Computed values

| compound | symmetry | case | method | remark | surface energy per unit area [J/m^2] |
|---|---|---|---|---|---|
| MoTiSi4 | F222 | (110) slab, 4.1 Å film | DFT (PBEsol) | doubtful: it includes the strain energy of another functional's geometry | 2.49 |
| TiSnSe4 | Imma | (110) surface, 5.2 Å film | PET-OMAD-S (machine-learned potential) | - | 0.29 |